Calculated properties

DFT-PBE gives cubic Ti₃TaNb₄ (space group Im3̄m) a bulk modulus B_0 of 148 GPa. DFT-r2SCAN gives cubic ScAg₂Al (space group Fm3̄m) a bulk modulus B_0 of 105 GPa. DFT-r2SCAN predicts that hexagonal ScMgB (space group P6₃/mmc) has a bulk modulus B_0 of 76 GPa. DFT-r2SCAN gives trigonal VCoP₂ (space group P3̄m1) (NSP calculation) a bulk modulus B_0 of 193 GPa. r2SCAN+rVV10 predicts that monoclinic RbMn₃O₆ (space group C2/c) has a bulk modulus B_0 of 67 GPa. DFT-r2SCAN predicts that hexagonal Be₃N₂ (space group P6₃/mmc) has a bulk modulus B_0 of 223 GPa. DFT-r2SCAN predicts that MnP-type RuP has a bulk modulus B_0 of 206 GPa. DFT-r2SCAN predicts that Ta3NiB4H (space group Pmmm) has a bulk modulus B_0 of 292 GPa. DFT-r2SCAN gives tetragonal Ta₄CoP (space group P4/mcc) a bulk modulus B_0 of 236 GPa. DFT-r2SCAN predicts that rhombohedral ThPa₂Hf₂P₅ (space group R3m) has a bulk modulus B_0 of 136 GPa. r2SCAN+rVV10 gives fresnoite-type Ba₂TiGe₂O₈ (space group P4bm) a bulk modulus B_0 of 81 GPa. r2SCAN+rVV10 gives orthorhombic AgNbMoO₆ (space group Pnma) a bulk modulus B_0 of 53 GPa. DFT-r2SCAN gives orthorhombic RbAuTeO₆ (space group Imma) a bulk modulus B_0 of 110 GPa. DFT-r2SCAN predicts that YPt2 (space group Cmcm) (no spin) has a bulk modulus B_0 of 155 GPa. DFT-r2SCAN gives orthorhombic Ce₂MnN₃ (space group Immm) a bulk modulus B_0 of 159 GPa. r2SCAN+rVV10 gives tetragonal AgBi₂O₂I₃ (space group I4/mmm) a bulk modulus B_0 of 43 GPa. r2SCAN+rVV10 gives tetragonal TlAlF₄ (space group P4/mmm) a bulk modulus B_0 of 74 GPa. DFT-PBE predicts that orthorhombic ScRu₂B₃ (space group Cmcm) has a bulk modulus B_0 of 246 GPa. DFT-r2SCAN gives W2Ir6B (space group P-3m1) a bulk modulus B_0 of 332 GPa. DFT-r2SCAN predicts that hexagonal Re₂B (space group P6₃/mmc) has a bulk modulus B_0 of 374 GPa. DFT-r2SCAN predicts that MgPt4Zn3 (space group P4/mmm) has a bulk modulus B_0 of 180 GPa. DFT-r2SCAN gives monoclinic BaAl₂As₂O₇ (space group Cm) a bulk modulus B_0 of 47 GPa. DFT-r2SCAN gives cubic antiperovskite Ba₃SnO a bulk modulus B_0 of 41 GPa. DFT-r2SCAN predicts that TaMoN2 (space group P63/mmc) has a bulk modulus B_0 of 360 GPa.